Relaxed structures from a DFT study of these cases:
- a C vacancy with 2 N in place of 2 Si beside it near the interface of SiO2 on the polar faces of 4H-SiC
- a C vacancy near the interface of SiO2 on the polar faces of 4H-SiC

They can include metastable forms and reference structures, such as a clean host or a free molecule. Learned potentials proposed many of the starting structures, and made any amorphous part.

A periodic cell (C90H8N2O63Si118, charge -4), relaxed in r2SCAN:
281
Lattice="11.0972 0 0 -0.4268 11.089 0 -0.8096 0.6209 25.9901" pbc="T T T"
C 4.045 4.655 0.505
C 4.927 1.652 0.644
C 3.156 7.659 0.64
C 0.962 5.322 0.748
C 6.149 6.884 0.709
C 8.263 9.056 0.71
C 10.836 0.135 0.766
C 7.946 1.076 0.754
C 1.881 2.409 0.763
C 9.993 3.084 0.779
C 7.012 3.92 0.792
C 9.168 6.093 0.828
C 0.168 8.316 0.821
C 5.292 9.838 0.796
C 2.3 10.594 0.774
Si 2.753 5.878 1.199
Si 3.621 2.918 1.251
Si 5.712 5.153 1.326
Si 7.022 10.345 1.313
Si 1.433 0.699 1.406
Si 6.572 2.206 1.375
Si 0.589 3.587 1.405
Si 8.719 4.341 1.399
Si 7.836 7.351 1.376
Si 4.87 8.105 1.366
Si 1.878 8.849 1.364
Si 9.964 9.531 1.402
Si 4.023 11.069 1.379
Si 9.632 1.39 1.515
Si -0.24 6.611 1.459
C 2.739 5.86 3.14
C 6.572 2.167 3.248
C 3.599 2.911 3.178
C 5.711 5.131 3.217
C 4.861 8.092 3.24
C 1.891 8.821 3.247
C 7.014 10.319 3.218
C 1.452 0.679 3.28
C 9.576 1.405 3.348
C 0.594 3.625 3.271
C 8.717 4.368 3.272
C -0.241 6.593 3.303
C 7.857 7.334 3.257
C 9.981 9.545 3.283
C 4.022 11.054 3.252
Si 2.31 4.143 3.83
Si 4.433 6.359 3.841
Si 6.16 0.439 3.887
Si 3.166 1.185 3.878
Si 0.187 1.906 3.924
Si 8.275 2.636 3.918
Si 5.294 3.397 3.854
Si 10.428 4.857 3.909
Si 7.422 5.603 3.88
Si 1.482 7.082 3.871
Si 9.565 7.819 3.907
Si 6.568 8.59 3.862
Si 3.594 9.323 3.894
Si 0.607 10.039 3.904
Si 8.695 10.774 3.922
C 2.317 4.13 5.725
C 6.149 0.416 5.779
C 3.166 1.167 5.774
C 0.183 1.888 5.814
C 8.275 2.631 5.796
C 5.294 3.378 5.754
C 10.419 4.848 5.788
C 7.427 5.594 5.772
C 4.443 6.34 5.757
C 1.476 7.077 5.766
C 9.567 7.807 5.79
C 6.573 8.563 5.771
C 3.592 9.304 5.785
C 0.603 10.024 5.8
C 8.699 10.752 5.811
Si 1.474 0.664 6.432
Si 9.554 1.396 6.422
Si 6.552 2.134 6.42
Si 3.588 2.898 6.39
Si 0.624 3.627 6.391
Si 8.706 4.356 6.409
Si 5.717 5.098 6.393
Si 2.744 5.841 6.395
Si -0.232 6.576 6.391
Si 7.848 7.328 6.391
Si 4.867 8.072 6.41
Si 1.897 8.803 6.425
Si 9.991 9.532 6.425
Si 6.983 10.288 6.444
Si 4.021 11.039 6.437
C 3.562 2.926 8.242
C 1.482 0.662 8.328
C 9.553 1.395 8.302
C 6.538 2.13 8.286
C 0.625 3.631 8.267
C 8.709 4.357 8.298
C 5.728 5.097 8.285
C 2.746 5.85 8.288
C -0.225 6.585 8.269
C 7.849 7.343 8.268
C 4.874 8.079 8.315
C 1.899 8.81 8.326
C 9.99 9.54 8.311
C 4.018 11.054 8.318
C 6.975 10.307 8.358
Si 1.905 2.408 8.929
Si 10.033 3.11 8.877
Si 6.976 3.807 8.919
Si 4.017 4.604 8.924
Si 1.049 5.343 8.922
Si 9.148 6.118 8.854
Si 6.153 6.825 8.917
Si 3.177 7.561 8.943
Si 0.187 8.308 8.925
Si 8.263 9.07 8.933
Si -0.666 11.27 8.933
Si 7.826 0.97 8.985
Si 4.804 1.722 9.033
Si 5.244 9.825 8.998
Si 2.371 10.534 8.99
C 10.087 3.096 10.737
C 9.16 6.127 10.705
C 1.939 2.388 10.821
C 7.028 3.671 10.806
C 4.055 4.574 10.815
C 1.062 5.328 10.835
C 6.177 6.777 10.807
C 3.19 7.525 10.849
C 0.182 8.292 10.815
C 8.232 9.099 10.826
C -0.619 11.26 10.819
C 7.829 1.079 10.935
C 5.142 9.824 10.95
C 2.501 10.477 10.926
Si 8.758 4.336 11.129
Si 1.576 0.663 11.415
Si 3.753 2.748 11.393
Si 5.783 4.985 11.395
Si -0.247 6.548 11.415
Si 7.867 7.309 11.406
Si 1.912 8.766 11.441
Si 9.996 9.552 11.407
Si 9.623 1.433 11.472
N 6.917 2.238 11.528
Si 0.661 3.596 11.468
Si 2.785 5.78 11.467
Si 4.895 8.019 11.485
Si 6.923 10.371 11.471
N 3.939 10.62 11.604
C 8.777 4.35 12.852
C 6.687 2.189 13.097
C 4.018 10.903 13.152
C 1.486 0.654 13.268
C 5.832 5.068 13.267
C -0.267 6.521 13.325
C 7.908 7.266 13.308
C 1.878 8.761 13.314
C 10.015 9.549 13.28
C 0.584 3.608 13.421
C 2.796 5.834 13.378
C 4.932 8.017 13.431
C 7.03 10.271 13.351
C 9.618 1.447 13.454
C 3.579 2.913 13.498
Si 6.155 0.458 13.747
Si 3.209 1.115 13.837
Si 5.363 3.361 13.823
Si 7.649 5.427 13.81
Si 8.379 2.871 13.865
Si 10.226 4.779 13.878
Si 4.561 6.259 13.914
Si 1.441 7.041 13.915
Si 9.609 7.802 13.85
Si 0.626 10.023 13.876
Si 8.735 10.783 13.925
Si 0.265 1.864 13.993
Si 2.28 4.149 14.036
Si 6.666 8.52 13.971
Si 3.567 9.185 13.997
C 8.737 4.41 15.17
O 5.988 0.597 15.394
H 1.282 7.127 15.366
O 3.06 0.863 15.497
O 5.613 3.534 15.497
O 9.558 7.944 15.491
O 0.665 10.172 15.536
O 4.795 6.088 15.552
O 7.007 8.567 15.621
O 3.35 8.921 15.648
O 8.743 10.536 15.572
O 0.527 1.647 15.667
O 1.91 4.498 15.667
Si 8.513 9.02 16.114
Si 1.621 0.497 16.161
H 8.705 4.449 16.255
Si 5.212 4.789 16.429
Si 6.177 0.794 16.974
H 10.43 1.696 17.047
Si 2.429 5.082 17.069
O 2.519 6.695 17.128
Si 3.101 8.206 17.083
O 7.44 1.77 17.25
O 3.897 4.428 17.322
O 6.282 5.191 17.586
O 4.876 1.496 17.675
O 8.823 8.987 17.686
O 6.013 10.424 17.673
O 4.554 8.161 17.783
O 1.319 11.473 17.78
O 10.014 1.518 17.907
O 2.092 9.038 18.056
Si 8.595 2.125 18.323
O 1.553 4.582 18.347
O 8.71 3.747 18.501
Si 5.609 9.103 18.53
O 8.957 6.473 18.657
Si 8.43 7.996 18.888
Si 1.518 10.296 18.897
O 6.82 8.113 18.955
Si 4.556 2.214 19.093
Si 5.874 5.024 19.173
O 2.993 2.578 19.296
O 5.477 3.481 19.411
Si 8.691 5.068 19.439
H 4.824 5.939 19.609
O 0.097 10.033 19.626
O 8.155 1.42 19.721
Si 1.896 3.697 19.663
O 4.958 9.605 19.91
O 7.209 5.25 20.07
O 2.557 10.621 20.125
O 4.991 1.159 20.228
O 0.524 3.002 20.18
O 9.089 8.567 20.238
O 9.779 4.863 20.611
Si 4.107 10.761 20.624
Si -0.98 9.689 20.785
O 2.436 4.633 20.902
Si 8.654 1.151 21.235
Si -0.532 3.602 21.271
O 9.248 10.973 21.257
O 9.508 2.464 21.675
O 1.044 6.687 21.757
O -0.209 9.027 22.043
O 7.335 0.931 22.164
Si 1.642 5.238 22.195
O 4.543 10.663 22.176
O 0.386 4.213 22.476
Si 0.204 7.647 22.768
Si 5.612 11.537 23.058
O 9.964 6.826 23.209
O 2.512 5.489 23.523
O 5.174 1.578 23.78
O 1.164 7.941 24.031
O 8.85 4.489 24.079
O 4.136 3.723 24.22
O 9.72 2.052 24.311
O 5.048 6.034 24.295
O 3.929 8.237 24.28
O 6.654 8.282 24.277
O 2.357 10.155 24.331
O 8.691 10.405 24.321
O 6.157 10.683 24.291
O -0.017 11.283 24.335
O 2.604 1.62 24.361
Si 9.583 5.908 24.494
Si 3.673 5.187 24.641
Si 4.067 2.225 24.765
Si 5.303 7.545 24.848
Si 2.435 8.607 24.8
Si 7.305 9.7 24.86
Si 1.481 11.36 24.933
Si 9.613 11.655 24.91
Si 8.768 3.159 25.059
O 7.401 2.202 25.316
O -0.097 5.713 25.29
O 8.533 6.795 25.357
H 0.988 3.042 25.659
H 6.237 4.523 25.688
H -0.666 8.891 25.716
H 4.452 10.474 25.694

A periodic cell (C90H8N2O63Si118, charge -3, net moment 1 μB), relaxed in r2SCAN:
281
Lattice="11.0972 0 0 -0.4268 11.089 0 -0.8096 0.6209 25.9901" pbc="T T T"
C 4.046 4.64 0.51
C 3.158 7.64 0.643
C 4.928 1.637 0.655
C 6.149 6.869 0.716
C 8.264 9.04 0.715
C 10.838 0.12 0.773
C 7.95 1.058 0.759
C 1.879 2.392 0.771
C 9.997 3.067 0.789
C 7.017 3.901 0.796
C 0.963 5.306 0.751
C 9.172 6.076 0.834
C 0.172 8.299 0.823
C 5.294 9.823 0.802
C 2.304 10.575 0.779
Si 2.75 5.863 1.199
Si 3.619 2.903 1.253
Si 5.719 5.136 1.323
Si 7.024 10.331 1.31
Si 1.439 0.679 1.408
Si 6.579 2.187 1.379
Si 0.591 3.575 1.409
Si 8.723 4.325 1.409
Si 7.841 7.333 1.377
Si 4.869 8.091 1.366
Si 1.883 8.831 1.369
Si 9.97 9.512 1.402
Si 4.025 11.052 1.386
Si 9.632 1.378 1.521
Si -0.236 6.595 1.462
C 2.742 5.851 3.142
C 3.603 2.902 3.18
C 5.717 5.118 3.215
C 4.865 8.081 3.243
C 7.022 10.315 3.218
C 1.457 0.67 3.282
C 6.577 2.156 3.255
C 0.599 3.615 3.278
C 8.722 4.358 3.281
C -0.233 6.581 3.309
C 7.864 7.325 3.256
C 1.897 8.811 3.252
C 9.989 9.532 3.281
C 4.026 11.044 3.259
C 9.582 1.398 3.353
Si 2.318 4.135 3.836
Si 4.438 6.346 3.845
Si 6.162 0.433 3.894
Si 3.17 1.177 3.884
Si 0.194 1.898 3.935
Si 8.278 2.631 3.925
Si 5.297 3.39 3.861
Si 10.432 4.849 3.917
Si 7.426 5.597 3.882
Si 1.488 7.077 3.88
Si 9.571 7.811 3.911
Si 6.578 8.581 3.865
Si 3.598 9.317 3.901
Si 0.612 10.031 3.909
Si 8.709 10.764 3.924
C 2.321 4.133 5.733
C 4.449 6.337 5.75
C 6.155 0.42 5.784
C 3.171 1.169 5.779
C 0.187 1.892 5.819
C 8.273 2.633 5.807
C 5.295 3.38 5.757
C 10.424 4.853 5.794
C 7.431 5.597 5.771
C 1.488 7.084 5.777
C 9.575 7.81 5.791
C 6.583 8.57 5.764
C 3.602 9.311 5.793
C 0.614 10.027 5.8
C 8.716 10.757 5.801
Si 1.475 0.662 6.443
Si 9.56 1.397 6.424
Si 6.551 2.137 6.427
Si 3.587 2.898 6.393
Si 0.625 3.63 6.397
Si 8.708 4.361 6.415
Si 5.724 5.099 6.399
Si 2.756 5.844 6.407
Si -0.223 6.583 6.4
Si 7.855 7.333 6.395
Si 4.877 8.065 6.406
Si 1.909 8.814 6.442
Si 10.002 9.535 6.429
Si 7.006 10.291 6.439
Si 4.027 11.038 6.455
C 3.559 2.911 8.245
C 1.475 0.659 8.332
C 9.548 1.4 8.297
C 6.521 2.128 8.311
C 0.624 3.636 8.268
C 8.712 4.358 8.298
C 5.733 5.088 8.284
C 2.756 5.846 8.298
C -0.213 6.592 8.273
C 7.857 7.341 8.264
C 4.883 8.058 8.277
C 1.919 8.826 8.343
C 10.007 9.539 8.307
C 7.013 10.308 8.319
C 4.041 11.045 8.35
Si 1.883 2.4 8.929
Si 10.033 3.111 8.88
Si 6.979 3.806 8.916
Si 4.024 4.591 8.94
Si 1.055 5.346 8.928
Si 9.158 6.123 8.856
Si 6.158 6.82 8.92
Si 3.199 7.567 8.95
Si 0.209 8.318 8.934
Si 8.284 9.065 8.938
Si -0.68 11.271 8.94
Si 7.817 0.957 8.98
Si 5.314 9.777 9.006
Si 2.385 10.563 9.033
Si 4.778 1.715 9.062
C 10.085 3.098 10.738
C 9.182 6.129 10.702
C 1.889 2.359 10.818
C 7.039 3.651 10.808
C 4.062 4.483 10.821
C 1.073 5.329 10.834
C 6.195 6.721 10.801
C 3.22 7.526 10.847
C 0.241 8.319 10.819
C 8.319 9.073 10.823
C 5.432 9.633 10.783
C -0.716 11.273 10.822
C 7.798 1.087 10.931
C 2.393 10.62 10.996
Si 8.769 4.344 11.129
Si 3.711 2.455 11.348
Si 5.777 4.973 11.385
Si 2.818 5.767 11.445
Si -0.222 6.567 11.41
Si 7.876 7.304 11.395
Si 4.944 8.052 11.444
Si 10.022 9.541 11.415
Si 6.95 10.302 11.431
Si 1.418 0.671 11.463
Si 9.571 1.447 11.478
N 6.872 2.24 11.513
Si 0.648 3.602 11.464
Si 1.968 8.819 11.458
N 3.842 0.367 11.816
C 8.777 4.353 12.85
C 6.682 2.195 13.085
C 1.416 0.672 13.32
C 5.831 5.063 13.256
C -0.267 6.53 13.316
C 7.905 7.269 13.3
C 1.873 8.775 13.325
C 10.01 9.552 13.289
C 7.012 10.273 13.326
C 3.909 11.01 13.26
C 3.619 2.857 13.402
C 0.585 3.61 13.427
C 2.806 5.828 13.355
C 4.928 8.036 13.416
C 9.581 1.457 13.453
Si 6.121 0.449 13.727
Si 5.361 3.37 13.826
Si 7.645 5.435 13.799
Si 3.128 1.139 13.936
Si 8.364 2.878 13.863
Si 10.223 4.791 13.873
Si 4.574 6.276 13.896
Si 1.446 7.043 13.897
Si 9.603 7.807 13.85
Si 0.607 10.035 13.911
Si 8.709 10.784 13.922
Si 0.206 1.87 14.029
Si 2.305 4.142 13.984
Si 6.657 8.528 13.961
Si 3.559 9.225 13.967
C 8.724 4.409 15.165
H 1.287 7.098 15.347
O 5.995 0.624 15.378
O 5.581 3.529 15.491
O 4.824 6.095 15.533
O 9.555 7.943 15.49
O 2.93 1.059 15.601
O 2.062 4.419 15.628
O 7.005 8.564 15.61
O 3.366 8.981 15.629
O 0.67 10.194 15.569
O 8.73 10.535 15.567
O 0.39 1.649 15.709
Si 8.506 9.018 16.114
Si 1.527 0.543 16.223
H 8.689 4.445 16.25
Si 5.244 4.808 16.425
Si 6.18 0.795 16.964
Si 2.478 5.09 17.038
Si 3.099 8.232 17.05
H 10.377 1.665 17.072
O 2.528 6.708 17.055
O 7.43 1.785 17.252
O 3.948 4.479 17.355
O 6.33 5.189 17.57
O 6.027 10.419 17.645
O 4.878 1.476 17.678
O 8.821 8.985 17.685
O 4.543 8.173 17.766
O 1.237 11.48 17.835
O 9.983 1.489 17.945
O 2.082 9.049 18.029
Si 8.572 2.124 18.342
O 1.567 4.594 18.292
O 8.715 3.745 18.509
Si 5.61 9.107 18.509
O 8.962 6.472 18.653
Si 8.421 7.991 18.884
O 6.81 8.104 18.933
Si 1.498 10.278 18.908
Si 4.561 2.216 19.086
Si 5.89 5.021 19.155
O 3 2.6 19.267
O 5.501 3.474 19.391
Si 8.694 5.071 19.44
Si 1.9 3.718 19.622
H 4.836 5.936 19.581
O 8.115 1.43 19.741
O 0.094 9.979 19.653
O 4.971 9.626 19.889
O 0.526 3.026 20.141
O 7.212 5.253 20.07
O 2.553 10.601 20.125
O 4.965 1.173 20.243
O 9.06 8.555 20.248
O 9.778 4.868 20.618
Si 4.104 10.762 20.614
Si 10.094 9.668 20.797
O 2.433 4.657 20.865
Si 8.652 1.151 21.238
Si -0.523 3.601 21.251
O 9.235 10.964 21.255
O 9.53 2.453 21.667
O 1.044 6.692 21.761
O -0.247 9.015 22.074
O 7.346 0.935 22.191
Si 1.648 5.238 22.172
O 4.55 10.654 22.169
O 0.401 4.203 22.459
Si 0.193 7.635 22.774
Si 5.616 11.522 23.055
O 9.964 6.796 23.217
O 2.523 5.478 23.507
O 5.18 1.555 23.799
O 1.154 7.924 24.043
O 8.838 4.468 24.096
O 4.135 3.705 24.234
O 9.729 2.037 24.317
O 5.055 6.013 24.309
O 3.928 8.212 24.285
O 6.661 8.26 24.291
O 2.364 10.135 24.341
O 8.694 10.388 24.335
O 6.155 10.66 24.292
O -0.014 11.262 24.345
O 2.607 1.601 24.377
Si 9.584 5.883 24.498
Si 3.671 5.173 24.631
Si 4.071 2.207 24.769
Si 5.305 7.527 24.849
Si 2.433 8.584 24.797
Si 7.304 9.684 24.859
Si 1.484 11.34 24.935
Si 9.616 11.639 24.911
Si 8.775 3.136 25.065
O 7.414 2.167 25.333
O -0.096 5.684 25.299
O 8.538 6.773 25.367
H 0.985 3.024 25.667
H 6.242 4.504 25.692
H -0.658 8.873 25.718
H 4.454 10.457 25.7

A periodic cell (C90H8N2O63Si118, charge -3, net moment 1 μB), relaxed in r2SCAN:
281
Lattice="11.0972 0 0 -0.4268 11.089 0 -0.8096 0.6209 25.9901" pbc="T T T"
C 4.041 4.626 0.496
C 4.913 1.625 0.643
C 3.151 7.62 0.629
C 7.939 1.04 0.745
C 0.955 5.287 0.737
C 6.142 6.851 0.703
C 8.253 9.02 0.705
C 10.827 0.099 0.767
C 1.869 2.376 0.754
C 9.986 3.049 0.782
C 7.007 3.882 0.785
C 9.16 6.054 0.818
C 0.158 8.278 0.802
C 5.282 9.805 0.783
C 2.293 10.555 0.76
Si 3.608 2.89 1.238
Si 2.741 5.843 1.182
Si 5.71 5.119 1.312
Si 4.86 8.072 1.346
Si 1.87 8.81 1.344
Si 7.012 10.313 1.29
Si 1.428 0.661 1.389
Si 6.567 2.17 1.364
Si 0.581 3.558 1.397
Si 8.711 4.305 1.399
Si -0.249 6.574 1.442
Si 7.832 7.313 1.363
Si 9.957 9.491 1.388
Si 4.013 11.035 1.366
Si 9.62 1.36 1.51
C 2.729 5.827 3.123
C 6.561 2.14 3.241
C 3.591 2.888 3.163
C 5.704 5.098 3.204
C 7.849 7.305 3.242
C 4.853 8.06 3.22
C 1.877 8.788 3.223
C 7.007 10.297 3.198
C 4.01 11.027 3.236
C 1.44 0.654 3.26
C 9.562 1.381 3.342
C 0.587 3.598 3.265
C 8.705 4.338 3.272
C -0.253 6.56 3.287
C 9.971 9.513 3.264
Si 2.306 4.113 3.827
Si 4.424 6.325 3.825
Si 1.469 7.05 3.847
Si 6.563 8.563 3.843
Si 6.147 0.418 3.871
Si 3.153 1.165 3.856
Si 0.174 1.883 3.913
Si 8.256 2.612 3.921
Si 5.282 3.371 3.854
Si 10.416 4.83 3.901
Si 7.411 5.579 3.87
Si 9.556 7.792 3.893
Si 3.58 9.294 3.862
Si 0.595 10.013 3.881
Si 8.692 10.746 3.908
C 3.148 1.158 5.744
C 2.311 4.107 5.729
C 4.432 6.317 5.73
C 1.463 7.049 5.734
C 6.564 8.555 5.743
C 3.577 9.281 5.742
C 6.135 0.403 5.757
C 0.16 1.881 5.793
C 8.243 2.613 5.81
C 5.278 3.362 5.757
C 10.402 4.832 5.779
C 7.414 5.582 5.759
C 9.557 7.794 5.773
C 0.591 10.01 5.768
C 8.693 10.742 5.788
Si 1.45 0.653 6.397
Si 9.539 1.382 6.414
Si 6.518 2.111 6.443
Si 3.579 2.868 6.405
Si 0.608 3.614 6.381
Si 8.687 4.343 6.406
Si 5.709 5.085 6.387
Si 2.735 5.824 6.38
Si -0.244 6.562 6.377
Si 7.837 7.319 6.375
Si 4.854 8.047 6.367
Si 1.88 8.773 6.377
Si 9.982 9.52 6.408
Si 6.981 10.277 6.416
Si 3.998 11.013 6.384
C 7.839 7.337 8.246
C 4.862 8.043 8.247
C 3.986 11.007 8.238
C 1.447 0.657 8.272
C 9.533 1.385 8.292
C 6.477 2.092 8.346
C 3.568 2.87 8.276
C 0.608 3.624 8.252
C 8.686 4.344 8.289
C 5.722 5.085 8.279
C 2.738 5.83 8.271
C -0.24 6.573 8.251
C 1.875 8.764 8.251
C 9.984 9.532 8.289
C 6.98 10.296 8.309
Si 9.134 6.115 8.842
Si 1.878 2.393 8.905
Si 10.018 3.104 8.866
Si 6.952 3.785 8.919
Si 4.011 4.589 8.91
Si 1.036 5.338 8.909
Si 6.143 6.827 8.897
Si 3.169 7.555 8.911
Si 0.179 8.299 8.905
Si 8.259 9.066 8.916
Si 5.248 9.785 8.896
Si 2.317 10.492 8.868
Si -0.678 11.264 8.918
Si 7.805 0.954 8.98
Si 4.736 1.584 9.197
C 10.08 3.113 10.72
C 9.159 6.159 10.689
C 1.921 2.409 10.8
C 7.031 3.691 10.806
C 4.053 4.624 10.801
C 1.06 5.347 10.816
C 6.168 6.839 10.787
C 3.188 7.56 10.816
C 0.209 8.333 10.795
C 8.229 9.137 10.806
C 5.107 9.9 10.799
C 2.545 10.533 10.751
C -0.611 11.283 10.803
C 7.811 1.116 10.931
N 4.017 10.982 10.965
Si 8.766 4.365 11.123
Si 3.712 2.818 11.317
Si 1.599 0.671 11.409
Si 5.785 5.058 11.389
Si 2.784 5.837 11.444
Si -0.235 6.585 11.402
Si 7.867 7.35 11.396
Si 1.962 8.844 11.429
Si 10.007 9.577 11.401
Si 9.62 1.451 11.466
N 6.913 2.267 11.53
Si 0.642 3.616 11.451
Si 4.867 8.112 11.482
Si 6.876 10.401 11.458
C 8.8 4.373 12.841
C 6.717 2.208 13.098
C 1.54 0.68 13.272
C 5.852 5.1 13.251
C 2.815 5.849 13.346
C -0.247 6.55 13.305
C 7.923 7.296 13.293
C 1.92 8.803 13.31
C 10.043 9.577 13.271
C 7.027 10.293 13.327
C 9.624 1.463 13.417
C 3.658 2.875 13.36
C 0.609 3.62 13.405
C 4.934 8.056 13.43
Si 8.395 2.888 13.85
Si 5.403 3.388 13.804
Si 7.674 5.456 13.796
Si 9.628 7.832 13.84
Si 6.179 0.462 13.91
Si 10.249 4.807 13.864
Si 4.58 6.298 13.909
Si 1.467 7.08 13.897
Si 0.67 10.059 13.881
Si 8.741 10.796 13.908
C 4.071 10.959 13.858
Si 3.25 1.13 14.011
Si 0.261 1.864 13.978
Si 2.322 4.154 13.978
Si 6.67 8.551 13.964
Si 3.601 9.26 14.102
C 8.757 4.422 15.157
H 1.303 7.095 15.35
O 6.503 0.827 15.492
O 5.587 3.546 15.468
O 4.806 6.09 15.546
O 9.574 7.957 15.479
O 0.744 10.244 15.536
O 8.776 10.542 15.549
O 2.86 1.283 15.643
O 2.069 4.431 15.617
O 7.025 8.588 15.611
O 0.337 1.634 15.66
O 3.279 8.764 15.681
Si 8.532 9.036 16.109
Si 1.52 0.601 16.221
H 8.727 4.456 16.244
Si 5.241 4.798 16.429
H 10.347 1.677 17.044
Si 6.293 0.873 17.068
Si 2.471 5.031 17.062
Si 3.061 8.162 17.146
O 2.496 6.639 17.189
O 3.952 4.435 17.356
O 7.427 1.93 17.507
O 6.339 5.172 17.567
O 4.903 1.51 17.665
O 8.851 9.008 17.68
O 6.045 10.455 17.703
O 4.522 8.192 17.838
O 1.237 11.478 17.828
O 10.027 1.51 17.948
O 2.036 9.017 18.089
O 1.549 4.479 18.283
Si 8.679 2.198 18.457
Si 5.617 9.124 18.54
O 8.877 3.813 18.583
O 9.024 6.54 18.743
O 6.83 8.115 18.918
Si 8.442 8.052 18.906
Si 1.503 10.297 18.923
Si 4.582 2.227 19.088
Si 5.919 5.032 19.16
O 3.012 2.56 19.321
O 5.484 3.505 19.431
Si 8.758 5.13 19.512
Si 1.9 3.675 19.648
H 4.883 5.975 19.572
O 0.108 10.051 19.707
O 8.255 1.486 19.849
O 5.012 9.616 19.947
O 7.245 5.259 20.072
O 2.591 10.63 20.11
O 5.036 1.169 20.218
O 0.521 3.023 20.21
O 9.028 8.681 20.266
Si 4.136 10.778 20.618
O 9.808 4.924 20.723
Si -0.985 9.727 20.848
O 2.443 4.663 20.853
Si -0.497 3.64 21.329
Si 8.717 1.198 21.355
O 9.31 11.024 21.393
O 1.054 6.704 21.746
O 9.556 2.518 21.796
O -0.239 9.009 22.091
Si 1.685 5.264 22.165
O 4.553 10.696 22.183
O 7.376 0.964 22.252
O 0.458 4.229 22.515
Si 0.192 7.621 22.771
Si 5.628 11.539 23.077
O 9.962 6.781 23.206
O 2.569 5.538 23.484
O 5.196 1.57 23.825
O 8.838 4.446 24.085
O 1.143 7.897 24.051
O 4.083 3.692 24.211
O 9.735 2.017 24.332
O 5.082 5.984 24.311
O 3.925 8.177 24.273
O 6.659 8.245 24.277
O 2.361 10.107 24.326
O 8.686 10.369 24.33
O 6.143 10.646 24.302
O -0.022 11.233 24.336
O 2.604 1.57 24.358
Si 9.579 5.864 24.484
Si 3.679 5.172 24.62
Si 4.052 2.199 24.761
Si 5.309 7.506 24.837
Si 2.431 8.556 24.784
Si 7.297 9.666 24.852
Si 1.479 11.311 24.916
Si 9.612 11.614 24.908
Si 8.771 3.119 25.059
O 7.41 2.151 25.323
O -0.103 5.662 25.287
O 8.525 6.746 25.351
H 0.976 3.011 25.65
H 6.235 4.487 25.681
H -0.679 8.853 25.698
H 4.443 10.438 25.682
